Sb₂V₂P₃Cl₃ [#25] / DFT-PBEsol / net magnetization: 0.4 Bohr magnetons per atom